## BaCa<sub>2</sub>MgPd (P4/mmm, No. 123)
r2SCAN meta-GGA results
V<sub>zz</sub> at the Ba nucleus: 0.80 ×10²¹ V/m²
Ba-site field-gradient asymmetry parameter: 0.00
Ba quadrupolar coupling magnitude: 4.57 MHz
highest nuclear quadrupole resonance frequency of barium: 2.28 MHz
V<sub>zz</sub> at the Ca nucleus: -4.72 ×10²¹ V/m²
Ca-site field-gradient asymmetry parameter: 0.01

## NiAuGa (Cmcm, No. 63)
r2SCAN meta-GGA results
Au quadrupolar coupling magnitude: 187 MHz
highest nuclear quadrupole resonance frequency of gold: 94.4 MHz

## CrIr<sub>2</sub> (Pnma, No. 62)
r2SCAN meta-GGA results
remark: The state that began with all its spins parallel has moments of quite other sizes, and lies 108 meV per spin above this order in r2SCAN, which is far less than in the model. So its spins don't follow the model, and none of these values can be relied on
AFM–PM transition temperature T<sub>N</sub>: 413 K
maximum magnon propagation speed: 150 km s⁻¹

## Ba<sub>6</sub>RhPd<sub>2</sub>Ag (R3, No. 146)
r2SCAN meta-GGA results
V<sub>zz</sub> at the Rh nucleus: -6.40 ×10²¹ V/m²
Rh-site field-gradient asymmetry parameter: 0.00
V<sub>zz</sub> at the Ag nucleus: -9.02 ×10²¹ V/m²
Ag-site field-gradient asymmetry parameter: 0.00

## Rb<sub>3</sub>TlAu<sub>6</sub>Se<sub>5</sub> (P31m, No. 157), recoil-free γ-ray resonance absorption by gold-197
r2SCAN+rVV10 results
QS(Au): -4.94 mm/s
V<sub>zz</sub> at the Au nucleus: -46.4 ×10²¹ V/m²
Au-site field-gradient asymmetry parameter: 0.14

## Ba<sub>2</sub>PdIr<sub>3</sub>O<sub>12</sub> (R-3m, No. 166)
r2SCAN meta-GGA results
DOS at E<sub>F</sub> with SOC: 0.27 per eV per atom

## MgZnRhO<sub>4</sub> (Imma, No. 74)
r2SCAN meta-GGA results
Θ<sub>CW</sub>: 0.052 K

## Pd2Au2In3 (Cmmm)
r2SCAN meta-GGA results
V<sub>zz</sub> at the Au nucleus: 10.5 ×10²¹ V/m²
Au-site field-gradient asymmetry parameter: 0.86

## Sr<sub>5</sub>In<sub>3</sub> (I4/mcm, No. 140)
r2SCAN meta-GGA results
L* value: 83
CIELAB a* (+ red, − green): -9
yellowness (b*): 12
C* (CIELAB color): 15

## ordered SnTe<sub>0.5</sub>Se<sub>0.5</sub> (R-3m, No. 166), recoil-free γ-ray resonance absorption by tin-119
r2SCAN+rVV10 results
V<sub>zz</sub> at the Sn nucleus: -0.142 ×10²¹ V/m²

## altaite (PbTe), Co-for-Pb substitution (Co<sub>Pb</sub>)
r2SCAN+rVV10 with HSE06 band edges results
remark: further charges may be stable
zero-phonon line for hole capture in charge state -1: 0.80 eV
E<sub>rel</sub> (h⁺ capture at q = -1): 0.15 eV
peak emission energy E<sub>em</sub> for hole capture at charge -1 (if radiative): 0.65 eV
luminescence band width at 300 K for capture of a hole by the defect with charge -1: 0.21 eV

## Na<sub>4</sub>Fe<sub>2</sub>(PO<sub>4</sub>)<sub>3</sub> (R-3c, No. 167)
r2SCAN+U shifted to the HSE06 gap results
refractive index in the long-wavelength limit: 2.53

## Si0.71875Ge0.28125/Si0.90625Sn0.09375 on Si(001)
HSE06 + SOC results
remark: the electron barrier from the first layer into the second missed its lab check
valence band offset ΔE<sub>v</sub> (positive if lower in Si<sub>0.90625</sub>Sn<sub>0.09375</sub>): -0.035 eV

## Ca2CrAsO6 (P21/m)
r2SCAN + SOC results
anisotropy constant K: 0.0092 MJ/m³
magnetic anisotropy energy (MAE): 0.0061 meV per magnetic atom

## C<sub>14</sub>H<sub>17</sub>N<sub>3</sub>O<sub>4</sub>S (P-1, No. 2)
r2SCAN+rVV10 shifted to the HSE06 gap results
Abbe number (ν<sub>d</sub>): 4.6

## Y<sub>5</sub>AuIn<sub>4</sub> (P4/mmm, No. 123)
r2SCAN meta-GGA results
V<sub>zz</sub> at the Au nucleus: 7.95 ×10²¹ V/m²
Au-site field-gradient asymmetry parameter: 0.00
Au quadrupolar coupling magnitude: 105 MHz
highest nuclear quadrupole resonance frequency of gold: 52.6 MHz

## Ti<sub>5</sub>AuZn<sub>4</sub> (Pmmm, No. 47)
r2SCAN meta-GGA results
highest spin moment in any atom-centred sphere: 0.78 μB

## ZrTi<sub>2</sub>Te<sub>4</sub> (C2/m, No. 12)
r2SCAN + SOC results
Zr orbital moment for magnetization along [0.08 0 1]: -0.008 μB
Ti orbital moment for magnetization along [0.08 0 1]: -0.010 μB

## Y<sub>4</sub>Zr<sub>3</sub>O<sub>12</sub> (P-1, No. 2), Co-for-Zr substitution (Co<sub>Zr</sub>), site at 0 0 0, multiplicity 1, Wyckoff letter a
r2SCAN with HSE06 band edges results
number of unpaired spins in charge state +3: 2

## trigonal AuBa6N (P-31m, no. 162), 197Au Mössbauer spectrum
r2SCAN+rVV10 results
QS(Au): 2.68 mm/s
V<sub>zz</sub> at the Au nucleus: 25.3 ×10²¹ V/m²
Au-site field-gradient asymmetry parameter: 0.00

## IrCu<sub>7</sub>Zn<sub>4</sub> (P-1, No. 2)
r2SCAN meta-GGA results
V<sub>zz</sub> at the Ir nucleus: 5.32 ×10²¹ V/m²
Ir-site field-gradient asymmetry parameter: 0.69
Ir quadrupolar coupling magnitude: 105 MHz
highest nuclear quadrupole resonance frequency of iridium: 56.4 MHz

## Mn2GeS4 (Pnma), neutral Ge vacancy, Ge-rich
r2SCAN meta-GGA results
formation energy before geometry optimization: 4.69 eV

## Ti<sub>3</sub>Ni (Cmcm, No. 63)
r2SCAN meta-GGA results
number of electrons outside the atoms per formula unit: 0.17

## TlI(010) (Cmcm) covered by Cu<sub>2</sub>ZnGeSe<sub>4</sub>(101) (I-42m)
r2SCAN+rVV10 with HSE06 band edges results
remark: this method missed its lab check
conduction band offset ΔE<sub>c</sub> (positive if lower in TlI): -0.57 eV

## CsTiBr3 (C2/m)
r2SCAN + SOC results
anisotropy constant K: 0.015 MJ/m³
magnetic anisotropy energy (MAE): 0.015 meV per magnetic atom

## Sc3CBi (Cmcm)
r2SCAN meta-GGA results
number of electrons outside the atoms per formula unit: 0.15

## KCeI<sub>4</sub> (C2/m, No. 12)
HSE06 hybrid DFT results
calculated energy band gap of an isolated layer: 3.67 eV

## hexagonal InGaO<sub>3</sub> (P6<sub>3</sub>/mmc, No. 194)
r2SCAN meta-GGA results
average linear thermal expansion coefficient at 300 K: 5.6 ×10⁻⁶ K⁻¹
average linear thermal expansion coefficient between 300 and 1000 K: 7.1 ×10⁻⁶ K⁻¹
fully quasi-harmonic thermal expansion coefficient at 300 K: 5.8 ×10⁻⁶ K⁻¹
Gruneisen constant at 300 K: 1.18
rate of pressure rise with temperature at constant volume at 300 K: 3.2 MPa/K
ZPE-induced relative change in equilibrium volume: 0.70 % of volume

## Ta2WO6 (P42/mnm)
r2SCAN+U shifted to the HSE06 gap results
photon energy at which the direct absorption coefficient reaches 10 μm⁻¹: 1.95 eV
optical absorption coefficient for vertical transitions at a wavelength of 589 nm: 28 per μm

## Ti2Ir2In (P4/mbm), 193Ir Mössbauer spectrum
r2SCAN meta-GGA results
QS(Ir): 1.67 mm/s
V<sub>zz</sub> at the Ir nucleus: 10.6 ×10²¹ V/m²
Ir-site field-gradient asymmetry parameter: 0.35

## MgMn<sub>2</sub>Au<sub>9</sub> (P4/mmm, No. 123)
r2SCAN + SOC results
anisotropy constant K: 0.022 MJ/m³
magnetic anisotropy energy (MAE): 0.014 meV per magnetic atom

## Fe4Co (Fmmm)
r2SCAN + SOC results
anisotropy constant K: 0.015 MJ/m³
magnetic anisotropy energy (MAE): 0.0011 meV per magnetic atom